| compound | symmetry | case | theory | result | measured |
|---|---|---|---|---|---|
| ZnCo3Ge2 | #191 | - | DFT (r2SCAN) | ρ_calc 7.84 g/cm³; crystal binding energy relative to isolated atoms 3.93 eV per atom; density of states at the Fermi energy 0.477 per eV per atom | - |
| Au2LiAs | #5 | - | DFT (PBE) | ρ_calc 9.83 g/cm³; energy relative to the most stable decomposition products 12 meV per atom; crystal binding energy relative to isolated atoms 2.99 eV per atom | - |
| ZnRbAs | #194 | - | r2SCAN+rVV10 | ρ_calc 4.50 g/cm³; energy relative to the most stable decomposition products -84 meV per atom; crystal binding energy relative to isolated atoms 2.43 eV per atom | - |
| Mn3W2B5 | #38 | - | DFT (r2SCAN) | ρ_calc 10.39 g/cm³; energy relative to the most stable decomposition products 18 meV per atom; density of states at the Fermi energy 0.27 per eV per atom | - |
| Bi2CaTe4 | #166 | - | r2SCAN+rVV10 | ρ_calc 6.67 g/cm³; energy relative to the most stable decomposition products 23 meV per atom; crystal binding energy relative to isolated atoms 3.19 eV per atom | - |
| L12 SnPd3 | - | - | DFT (r2SCAN) | ρ_calc 11.35 g/cm³; energy relative to the most stable decomposition products -41 meV per atom; crystal binding energy relative to isolated atoms 4.39 eV per atom; density of states at the Fermi energy 0.21 per eV per atom | - |
| silver indium disulfide | #33 | - | r2SCAN+rVV10 | ρ_calc 4.91 g/cm³; energy relative to the most stable decomposition products -9 meV per atom; crystal binding energy relative to isolated atoms 3.54 eV per atom | AgInS2 (chalcopyrite, I-42d): density = 4.97 g/cm³ |
| Ta3Gd2CN4 | #194 | - | DFT (r2SCAN) | ρ_calc 12.74 g/cm³; energy relative to the most stable decomposition products 75 meV per atom; crystal binding energy relative to isolated atoms 7.19 eV per atom; density of states at the Fermi energy 0.35 per eV per atom | - |
| Cu2MgS2 | P-3m1 | - | DFT (r2SCAN) | ρ_calc 4.65 g/cm³; energy relative to the most stable decomposition products 60 meV per atom; crystal binding energy relative to isolated atoms 3.82 eV per atom | - |
| NiCu2O3 | #15 | - | DFT (r2SCAN) | ρ_calc 6.73 g/cm³; energy relative to the most stable decomposition products 41 meV per atom; crystal binding energy relative to isolated atoms 4.35 eV per atom | - |
| SnTlF3 | #160 | - | r2SCAN+rVV10 | ρ_calc 6.38 g/cm³; energy relative to the most stable decomposition products 67 meV per atom; crystal binding energy relative to isolated atoms 3.89 eV per atom | - |
| ZnPb2F6 | #139 | - | DFT (r2SCAN) | ρ_calc 7.97 g/cm³; energy relative to the most stable decomposition products 15 meV per atom; crystal binding energy relative to isolated atoms 3.94 eV per atom | - |
| Gd2CBr2 | #164 | - | PBE+D3 | ρ_calc 6.71 g/cm³ | - |
| TiI2F2 | #71 | spin polarisation off | r2SCAN+D4 | ρ_calc 4.11 g/cm³ | - |
| cesium metaniobate | #99 | - | r2SCAN+rVV10 | ρ_calc 5.14 g/cm³; crystal binding energy relative to isolated atoms 5.95 eV per atom | - |
| Cs2CoMnS4 | Imm2 | - | DFT (r2SCAN) | ρ_calc 3.62 g/cm³; energy relative to the most stable decomposition products -17 meV per atom; crystal binding energy relative to isolated atoms 3.70 eV per atom | - |
| Cr2SbO6 | #136 | - | PBE+U | ρ_calc 5.54 g/cm³; density of states at the Fermi energy 0.30 per eV per atom | - |
| LiSr2IO6 | Fm-3m | - | DFT (PBE) | ρ_calc 5.26 g/cm³; crystal binding energy relative to isolated atoms 4.29 eV per atom | - |
| Rh2ScGd | #123 | - | DFT (PBE) | ρ_calc 8.09 g/cm³; energy relative to the most stable decomposition products 401 meV per atom; crystal binding energy relative to isolated atoms 5.30 eV per atom; density of states at the Fermi energy 0.15 per eV per atom | - |
| iron orthovanadate | #20 | - | r2SCAN+U | ρ_calc 2.25 g/cm³; energy relative to the most stable decomposition products 60 meV per atom | FeVO4 (P-1): density = 3.6 g/cm³ |
| BiAuBa2 | #139 | - | r2SCAN+rVV10 | ρ_calc 7.90 g/cm³; crystal binding energy relative to isolated atoms 3.70 eV per atom | - |
| SnMnF6 | #225 | - | r2SCAN+U | ρ_calc 3.54 g/cm³ | SnMnF6 (LiSbF6 type, R-3): density = 3.99 g/cm³ (from X-ray cell) |
| SnMnNaO4 | #62 | - | r2SCAN+U+rVV10 | ρ_calc 5.44 g/cm³; energy relative to the most stable decomposition products 36 meV per atom | - |
| CrLiGeS4 | #74 | - | DFT (r2SCAN) | ρ_calc 3.46 g/cm³; energy relative to the most stable decomposition products 93 meV per atom; crystal binding energy relative to isolated atoms 3.79 eV per atom | - |
| IrKO4 | #88 | - | DFT (r2SCAN) | ρ_calc 4.81 g/cm³; energy relative to the most stable decomposition products 102 meV per atom; crystal binding energy relative to isolated atoms 4.15 eV per atom | - |
| GaInSrO4 | #62 | - | DFT (r2SCAN) | ρ_calc 5.32 g/cm³; energy relative to the most stable decomposition products 14 meV per atom; crystal binding energy relative to isolated atoms 4.96 eV per atom | - |
| IrCo2VH | #131 | - | DFT (r2SCAN) | ρ_calc 11.93 g/cm³; energy relative to the most stable decomposition products 152 meV per atom; crystal binding energy relative to isolated atoms 4.82 eV per atom; density of states at the Fermi energy 0.49 per eV per atom | - |
| AlH3TeO6 | P1 | - | r2SCAN+rVV10 | ρ_calc 4.04 g/cm³; energy relative to the most stable decomposition products 50 meV per atom; crystal binding energy relative to isolated atoms 4.34 eV per atom | - |
| delafossite silver aluminium oxide | #166 | - | r2SCAN+rVV10 | ρ_calc 6.35 g/cm³; energy relative to the most stable decomposition products -60 meV per atom; crystal binding energy relative to isolated atoms 5.38 eV per atom | - |
| NiMgSi | #129 | - | DFT (r2SCAN) | ρ_calc 4.14 g/cm³; energy relative to the most stable decomposition products 45 meV per atom; crystal binding energy relative to isolated atoms 4.06 eV per atom; density of states at the Fermi energy 0.49 per eV per atom | - |
| FeLiP2S6 | #5 | - | r2SCAN+rVV10 | ρ_calc 2.65 g/cm³; energy relative to the most stable decomposition products 0 meV per atom; crystal binding energy relative to isolated atoms 3.78 eV per atom | - |
| HfAgRbF6 | #63 | - | DFT (r2SCAN) | ρ_calc 5.58 g/cm³; energy relative to the most stable decomposition products 45 meV per atom; crystal binding energy relative to isolated atoms 4.91 eV per atom | - |